Calculated properties

Task: estimate the r²SCAN result for the (10-10) NaLaTe2 surface (R-3m) (thickness t = 4.0 Å).
Answer: ionization potential 4.65 eV

Task: estimate the SevenNet-l3i5 (machine-learned potential) result for TaNb3O8 (Cmmm).
Answer: E_f -2.46 eV/atom